- interstitial Cu at the Σ19 (331)[1-10] symmetric tilt grain boundary in diamond-cubic Si, most stable interstitial site, charge +1, one solute atom per 0.97 nm²: DFT (r2SCAN) (remark: not checked against measurements; no finite-size charge correction) energy of the segregated solute minus that of the solute on an interstitial site in bulk Si -0.22 eV